With r2SCAN ΔSCF on r2SCAN+rVV10 geometries, we obtain for a surface Rh atom (bonded to 9 Rh, and to C of the adsorbate; level with the adsorbate-free surface's top heavy atom; one of 3 alike) beside reacted GaMe3 (split into CH3Ga (on Rh) and 2 × CH3 (on Rh)) on bare Rh(111) (coverage 1.01 per nm²) (remark: its lab check passed, but had no case like this; other products may be lower) a core-level Rh 3d5/2 binding energy (from the Fermi level, calibrated to one measured line) of 306.97 eV, a core-level Rh 3d5/2 binding-energy shift (relative to the substrate's own line) of -0.25 eV, an initial-state part of the Rh 3d5/2 shift (relative to the substrate's own line) of -0.32 eV and a final-state (screening) part of the Rh 3d5/2 shift (relative to the substrate's own line) of 0.07 eV.